Calculated properties

monoclinic ZrO2 [P21/c], C on O's site next to Ti on Zr's site, charge -1, spin 1/2, on the O site with 4 Zr at a mean 2.21 Å, about C1 symmetry, nucleus: Ti with 6 O at 1.91 to 2.42 Å and 1 C at 1.99 Å, part of the defect, 1.99 Å from the atom with the most spin by DD-PBE0 on HSE06 geometries (remark: transition-metal guests' couplings missed their lab check; this charge is never the stable one; the orbital term is left out, and may be large) => axial component of the ⁴⁷Ti hyperfine tensor, (A∥ − a_iso)/2 -0.58 MHz
ferroelectric orthorhombic hafnium oxide, F-Ti pair (FO–TiHf), charge 0, spin 1/2, on the O site with 3 Hf at a mean 2.10 Å, about C1 symmetry, nucleus: Ti with 6 O at 2.04 to 2.39 Å and 1 F at 2.15 Å, part of the defect and with the most spin by DD-PBE0 on HSE06 geometries (remark: transition-metal guests' couplings missed their lab check; the electron may be partly the host's own; the orbital term is left out, and may be large) => axial component of the ⁴⁷Ti hyperfine tensor, (A∥ − a_iso)/2 18.0 MHz